Computed values

With DFT (r2SCAN), we obtain for Ga$_2$Al$_2$As$_3$Sb [P3m1] a K$_0$ of 68 GPa.
With BEEF-vdW, we obtain for Zr$_2$SnSe$_6$ [P-31m] a C44 of 2.65 GPa and a VRH Poisson's ratio of 0.272.
With PET-OMat-S (machine-learned potential), we obtain for ordered Zr$_5$Mo$_{0.5}$W$_{0.5}$ [P-1] a formation energy from the elements of 0.0 eV per atom.
Calculations on lithium bismuthate (LiBiO$_3$) [R3c] with DFT (r2SCAN) yield a formation energy from the elements of -1.4 eV per atom.
With DFT (PBEsol), we obtain for CoRu$_2$Ag [P4/mmm] a density of states within about 0.2 eV of the Fermi energy of 1.304 states/eV per atom, a mean Fermi speed of 3.105 10⁵ m/s, a spin polarisation near the Fermi level of -16.64 %, a maximum atom-resolved spin moment of 0.713 Bohr magnetons and an element-resolved orbital moment for the most magnetic element of 0.025 Bohr magnetons.
With hybrid DFT (HSE06), we obtain for indium orthovanadate (InVO$_4$) [I4$_1$/a] (+3% shear strain between [100] and [001]) a theoretical electronic band gap of 3.2 eV.
Calculations on Mo2IrCo5 [Amm2] with DFT (LDA) (remark: doubtful: it includes the strain energy of another functional's geometry) yield a formation energy from the elements of -0.2 eV per atom.
With rVV10, we obtain for C$_{18}$H$_{10}$F$_2$N$_2$O$_4$ [P-1] a formation energy from the elements of -0.3 eV per atom.